DFT results

With HSE06 (partly with r²SCAN force constants) + T-matrix and Boltzmann transport, we obtain for Na_Zn in indium gallium zinc oxide (R3m) (ordered structure, -1 charge state, defect concentration 1×10²⁰ cm⁻³, electron-phonon scattering neglected) (remark: the same calculation in r2SCAN missed its lab check on dopants that give free carriers; the change in the bonds probably reaches beyond the atoms calculated; the real, disordered material conducts heat much less well) a mean rate of pure mass-difference scattering of phonons by defects at 0.5 THz of 0.0020 ns⁻¹, a mean rate of pure mass-difference scattering of phonons by defects at 1 THz of 0.032 ns⁻¹, a mean rate of pure mass-difference scattering of phonons by defects at 1.5 THz of 0.16 ns⁻¹, a mean rate of pure mass-difference scattering of phonons by defects at 2 THz of 0.55 ns⁻¹, a mean rate of pure mass-difference scattering of phonons by defects at 3 THz of 6.1 ns⁻¹ and a mean rate of pure mass-difference scattering of phonons by defects at 4 THz of 19 ns⁻¹.
With RPBE, we obtain for oxygen displaced off-center from the titanium lattice site in titanium disilicide (Fddd) (axes labelled so that c > b > a) (remark: not checked against measurements) an E_f − E_f,min for O sites, Ti-rich limit bounded by zero native defect formation energy of 2.69 eV, an E_f − E_f,min for O sites, Si-rich limit bounded by zero native defect formation energy of 0.00 eV and a formation energy relative to the most stable O site, at the midpoint of the chemical potential range of 0.65 eV.
With ωB97M-V//ωB97X-D3(BJ), we obtain for gaseous AsH(SiH3) (name: hydrido(silyl)arsenic) an E(cation//rearranged cation) − E(cation//neutral) of -0.94 eV and an energy change of the anion on relaxation from the neutral geometry of -0.13 eV.
Calculations on initially clean Mo(110) after adsorption of 7.2 H atoms per nm² (0.84 nm² slab cell) with r²SCAN+rVV10 yield a mean net atomic charge (Bader) of added H with 3 Mo neighbors of -0.49 e and a ⟨d(H–Mo)⟩ for added H bonded to 3 Mo of 1.992 Å.
Calculations on an In atom (bonded to 6 O at 2.13 to 2.28 Å) in amorphous multicomponent oxide with In, Ga and Zn cations in a mole ratio of 1:1:2 (quenched structure 6, no defects) with r²SCAN with semicore states (remark: such values missed their lab check, which had only other elements; a learned potential made the glass) yield a ¹¹⁵In C_Q of -232 MHz.
Calculations on the etch step (*Si)GeHCl2 + HCl(g) → *SiH + GeHCl3(g) (HCl breaking the last Ge-Si back bond) on H-Si(111) surface with each top Si atom singly terminated (A_cell = 1.15 nm²) with transition-state theory on RPBE//r²SCAN+rVV10 (remark: r2SCAN+rVV10 missed its lab check on barriers) yield a common logarithm of the rate in s⁻¹ per empty site for crossing the barrier from the gas at 1 Torr and 25 °C of -32.2, a common logarithm of the rate in s⁻¹ per empty site for crossing the barrier from the gas at 1 Torr and 250 °C of -17.2 and a common logarithm of the rate in s⁻¹ per empty site for crossing the barrier from the gas at 1 Torr and 600 °C of -9.2.
With r²SCAN+rVV10, we obtain for the reaction O-H* + HfCl4 → O-HfCl3* + HCl at a full inhibitor layer of acetylacetone (enol) (bound by Hacac + OH* → C5H7O2* + H2O; 2.8 per nm²) on Cu2O(100) with 5.6 bridging OH/nm² (model of native copper oxide) (in-plane cell area 1.43 nm²) (remark: not checked against measurements) an energy of the transition state with respect to the separated reactants of 0.38 eV, an energy barrier with respect to the adsorbed state of 0.71 eV, a TS energy on the inhibited surface relative to that on the uninhibited surface, each at its best site of 1.30 eV, a reaction energy from the separated reactants to the adsorbed products of 0.23 eV and a reaction energy from the separated reactants to the separated products of -0.11 eV.
With PBEsol ΔSCF on r²SCAN+rVV10 geometries, we obtain for a Cl atom (in Cl3Ge; bonded to Ge; one of 3 alike) of reacted GeCl4 (split into Cl3Ge (on Ge) and Cl (on Si)) on Si0.5Ge0.5(100)-(2×1), with one H on each dimer atom (coverage 0.82 per nm²) (remark: not checked against measurements; one random arrangement of the alloy; other products may be lower) a Cl 2p3/2 binding energy shift relative to Cl bonded to Ge in gas-phase GeCl4 of -2.93 eV.